HSE06 predicts that Ba4CdTe5 [I4/mmm] has a lowest optical phonon at the zone centre (negative if imaginary) of -86.65 cm⁻¹.